First-principles data

When Ca₂ZnGa₆(110) (space group C2/m) (film thickness 5.0 Å) is calculated with WC (remark: doubtful), the average DOS within approximately ±0.2 eV of the Fermi level is 0.373 states/eV per atom.

We ran HISS on MoSi2-type Au₂Al(100) (space group I4/mmm) (film thickness 10.0 Å) and found that its average DOS within approximately ±0.2 eV of the Fermi level is 0.261 states/eV per atom.

We ran WC on a (001)-oriented film of In₂Se (about 9 Å thick, with thallium in place of the outermost indium) and found that its average DOS within approximately ±0.2 eV of the Fermi level is 0.218 states/eV per atom.

We ran HSE on the (10-10) surface of Y3Sb2Te (space group P-3m1) (11.2 Å film) and found that its average DOS within approximately ±0.2 eV of the Fermi level is 0.490 states/eV per atom.

We ran r2SCAN+D3(BJ)-ATM on ZrPtGe(010) (space group Pnma) (film thickness 7.9 Å) and found that its average DOS within approximately ±0.2 eV of the Fermi level is 0.628 states/eV per atom.

When the (010) surface of Mg2Y3Au3Zn (space group Amm2) (19.5 Å film) is calculated with GGA-PBEsol, the average DOS within approximately ±0.2 eV of the Fermi level is 0.803 states/eV per atom.

We ran GGA-PBEsol on the (100) surface of Pd8Al2Sb (space group C2/m) (13.2 Å film) and found that its average DOS within approximately ±0.2 eV of the Fermi level is 0.418 states/eV per atom.

We ran r²SCAN on a (100)-oriented film of Zr₂PdH₂ (about 8 Å thick, with fluorine in place of the outermost hydrogen) and found that its average DOS within approximately ±0.2 eV of the Fermi level is 0.696 states/eV per atom.

When B19 WIr (space group Pmma) is calculated with GGA-PBEsol, the average DOS within approximately ±0.2 eV of the Fermi level is 0.608 states/eV per atom and the average electron speed at the Fermi level is 5.888 10⁵ m/s.

We ran HSE on Hf₅CN₄(110) (space group C2/m) (film thickness 6.0 Å) and found that its average DOS within approximately ±0.2 eV of the Fermi level is 0.244 states/eV per atom.

When the (100) surface of CaMgIn (space group P4/nmm) (4.4 Å film) is calculated with DFT-LDA, the average DOS within approximately ±0.2 eV of the Fermi level is 0.785 states/eV per atom.

When the (0001) surface of VMo6 (space group R-3m) (18.8 Å film) is calculated with SCAN+rVV10, the average DOS within approximately ±0.2 eV of the Fermi level is 0.558 states/eV per atom.

We ran r²SCAN on the (110) surface of Ti6C3O2 (space group C2/m) (8.7 Å film) and found that its average DOS within approximately ±0.2 eV of the Fermi level is 0.506 states/eV per atom.

We ran r²SCAN on BaIn₄Ge₂(001) (space group P4₂/mnm) (film thickness 4.5 Å) (remark: doubtful) and found that its average DOS within approximately ±0.2 eV of the Fermi level is 0.277 states/eV per atom.

When Sc₂ZrCoCu₂Al₃(010) (space group Amm2) (film thickness 17.0 Å) is calculated with HISS, the average DOS within approximately ±0.2 eV of the Fermi level is 0.517 states/eV per atom.

We ran v2-sregTM on Ta₂Ni₃Al(101̄0) (space group P6₃/mmc) (film thickness 8.4 Å) and found that its average DOS within approximately ±0.2 eV of the Fermi level is 1.345 states/eV per atom.

When HfVGe (space group P4/nmm) is calculated with HSE, the average DOS within approximately ±0.2 eV of the Fermi level is 0.289 states/eV per atom.

We ran HISS on a (110)-oriented film of Ti₃RhPt₂ (~8 Å slab cut parallel to the {110} planes of the tetragonal parent structure) and found that its average DOS within approximately ±0.2 eV of the Fermi level is 0.729 states/eV per atom.

When a (001)-oriented film of NiAu (with a thickness of about 14 Å) is calculated with r²SCAN, the average DOS within approximately ±0.2 eV of the Fermi level is 0.754 states/eV per atom, the DOS spin polarization near EF is -58.56 % and the highest spin magnetic moment among all atomic sites is 0.743 Bohr magnetons.

We ran DFT-LDA on SrRh₂As₂(100) (space group I4/mmm) (film thickness 4.0 Å) and found that its average DOS within approximately ±0.2 eV of the Fermi level is 1.052 states/eV per atom.

When Ca3RhCu (space group Pmmn) is calculated with rVV10 (remark: doubtful), the average DOS within approximately ±0.2 eV of the Fermi level is 0.553 states/eV per atom.

We ran GGA-PBEsol on HoNiBi (space group F4̄3m) and found that its average DOS within approximately ±0.2 eV of the Fermi level is 2.679 states/eV per atom, its average electron speed at the Fermi level is 0.668 10⁵ m/s, its DOS spin polarization near EF is -88.50 % and its highest spin magnetic moment among all atomic sites is 3.659 Bohr magnetons.

We ran rVV10 on Ti₃Ru(110) (space group P4/mmm) (film thickness 8.6 Å) and found that its average DOS within approximately ±0.2 eV of the Fermi level is 1.017 states/eV per atom.

We ran rev-vdW-DF2 on SrZn₂Sn₂(100) (space group P2₁/m) (film thickness 9.4 Å) (remark: doubtful) and found that its average DOS within approximately ±0.2 eV of the Fermi level is 0.294 states/eV per atom.

When the (100) surface of IrSi (space group P21/c) (12.6 Å film) is calculated with r2SCAN+rVV10, the average DOS within approximately ±0.2 eV of the Fermi level is 0.374 states/eV per atom.

When CaMg₂Cu₄(100) (space group I4/mmm) (film thickness 9.9 Å) is calculated with SG4 (remark: doubtful), the average DOS within approximately ±0.2 eV of the Fermi level is 0.446 states/eV per atom.

We ran GGA-PBEsol on SrPdSi₃(100) (space group I4mm) (film thickness 6.4 Å) (remark: doubtful) and found that its average DOS within approximately ±0.2 eV of the Fermi level is 0.445 states/eV per atom.

When Ta₂V₂C₃(001) (space group C2/m) (film thickness 5.0 Å) is calculated with r2SCAN+SOC, the average DOS within approximately ±0.2 eV of the Fermi level is 0.497 states/eV per atom.

We ran GGA-PBEsol on a (100) film of Au2Ag3 (about 10 Å thick, with Cu for the outermost Ag) (remark: doubtful) and found that its average DOS within approximately ±0.2 eV of the Fermi level is 0.281 states/eV per atom.

We ran HSE12s on Nb₂B₃(001) (space group Cmcm) (film thickness 4.7 Å) (remark: doubtful) and found that its average DOS within approximately ±0.2 eV of the Fermi level is 0.350 states/eV per atom.

When the (001) surface of RhBi2 (space group P21/c) (12.3 Å film) is calculated with r²SCAN, the average DOS within approximately ±0.2 eV of the Fermi level is 0.487 states/eV per atom.

We ran HSE on the (100) surface of La3As2S (space group Immm) (8.5 Å film) and found that its average DOS within approximately ±0.2 eV of the Fermi level is 0.414 states/eV per atom.